DFT results

1. (0001)-oriented SnCu$_3$ surface (P6$_3$/mmc, hexagonal), thickness t = 4.3 Å: PET-OMat-S (machine-learned potential) specific surface energy 1.0 J/m²